r²SCAN run on LaAu4Ge2 (P42/mnm) finished: unscreened Drude plasma frequency ħω_p = 3.79 eV, minimum principal-axis bare plasma energy ħω_p,min = 3.58 eV, energy of the lowest-lying plasmon = 12.55 eV, plasmonic quality factor −ε1/ε2 at 633 nm = 0.12, total solar absorptance of an opaque surface = 40 %, visible light transmission (VLT) through a 10 nm film = 20 %